[r2SCAN meta-GGA] intermetallic Sc2Mg3Co2 [Cmmm, No. 65] (remark: metallic, and in good metals electrons carry most of the heat): Pugh's ratio B/G = 1.57, longitudinal wave speed c_L = 5.55 km s⁻¹, v_t = 3.26 km s⁻¹, average acoustic velocity = 3.61 km s⁻¹, Debye temperature θ_D = 400 K, lower limit of lattice thermal conductivity = 0.93 W/m-K